formula  space group  system  theory  remark  result
intermetallic Co4Mo3  I4/mmm  -  MACE-MPA-0 (machine-learned potential)  -  elastic constant C11 224.6 GPa; elastic constant C12 251.6 GPa; elastic constant C13 206.9 GPa; elastic constant C33 371.9 GPa; elastic constant C44 88.70 GPa
Ca3OTe2  P-3m1  -  r²SCAN  doubtful: the cell is unstable against strain in DFT  elastic constant C11 51.03 GPa; elastic constant C12 66.73 GPa; elastic constant C13 32.07 GPa; elastic constant C33 89.57 GPa; elastic constant C44 36.86 GPa
indium germanide InGe  F-43m  -  PET-OMat-S (machine-learned potential)  -  elastic constant C11 32.53 GPa; elastic constant C12 42.88 GPa; elastic constant C44 -18.71 GPa
tin titanium oxide Sn2TiO4  P4_2/mbc  -  GGA-PBEsol  doubtful: the cell is unstable against strain in DFT  elastic constant C11 78.44 GPa; elastic constant C12 83.68 GPa; elastic constant C13 35.04 GPa; elastic constant C33 174.1 GPa; elastic constant C44 6.19 GPa
In4B2P5Sb  P3m1  -  PET-OMat-S (machine-learned potential)  -  elastic constant C11 61.36 GPa; elastic constant C12 36.94 GPa; elastic constant C13 71.80 GPa; elastic constant C33 99.76 GPa; elastic constant C44 18.43 GPa
tin lanthanum tantalum oxide Sn2LaTaO6  R-3  -  SevenNet-l3i5 (machine-learned potential)  -  elastic constant C11 68.45 GPa; elastic constant C12 70.32 GPa; elastic constant C13 21.22 GPa; elastic constant C33 96.40 GPa; elastic constant C44 42.52 GPa
In  Im-3m  -  PET-OMat-S (machine-learned potential)  -  elastic constant C11 43.32 GPa; elastic constant C12 35.22 GPa; elastic constant C44 -0.10 GPa
strontium lead arsenide SrPb2As2  P-3m1  at the lattice parameters of SrCa2As2  SevenNet-0 (machine-learned potential)  -  elastic constant C11 30.62 GPa; elastic constant C12 26.95 GPa; elastic constant C13 37.65 GPa; elastic constant C33 42.00 GPa; elastic constant C44 10.13 GPa
bismuth gallium telluride BiGaTe3  R3m  -  PET-OMAD-S (machine-learned potential)  -  elastic constant C11 48.95 GPa; elastic constant C12 40.32 GPa; elastic constant C13 43.37 GPa; elastic constant C33 64.59 GPa; elastic constant C44 -27.31 GPa
intermetallic PtNi4Al5  P4/m  -  EAM (force field)  doubtful: it relaxed to a cell whose proportions differ from the given one's by over 8%  elastic constant C11 97.73 GPa; elastic constant C12 58.24 GPa; elastic constant C13 100.2 GPa; elastic constant C33 165.3 GPa; elastic constant C44 52.02 GPa
In4Al3N6Sb  R3m  -  PET-OMAD-S (machine-learned potential)  -  elastic constant C11 179.0 GPa; elastic constant C12 89.96 GPa; elastic constant C13 68.58 GPa; elastic constant C33 125.3 GPa; elastic constant C44 -18.36 GPa
lithium selenide Li2Se  Pn-3m  -  AM05  doubtful: the cell is unstable against strain in DFT  elastic constant C11 14.82 GPa; elastic constant C12 17.54 GPa; elastic constant C44 5.08 GPa
cesium uranium iodide Cs2UI6  P-3m1  -  PET-OMat-S (machine-learned potential)  -  elastic constant C11 13.22 GPa; elastic constant C12 4.42 GPa; elastic constant C13 1.05 GPa; elastic constant C33 5.52 GPa; elastic constant C44 -0.12 GPa
MnAl  Pm-3m  -  GGA-PBEsol  doubtful: the cell is unstable against strain in DFT  elastic constant C11 149.1 GPa; elastic constant C12 174.2 GPa; elastic constant C44 109.2 GPa
lead zinc sulfide Pb3ZnS4  P-43m  -  PET-OMat-S (machine-learned potential)  -  elastic constant C11 46.68 GPa; elastic constant C12 38.06 GPa; elastic constant C44 -9.82 GPa
intermetallic Ir2RhCo4Ni  P4/mmm  -  GGA-PBEsol  -  elastic constant C11 383.2 GPa; elastic constant C12 164.1 GPa; elastic constant C13 178.7 GPa; elastic constant C33 381.6 GPa; elastic constant C44 198.6 GPa; Poisson's ratio (Hill average) 0.240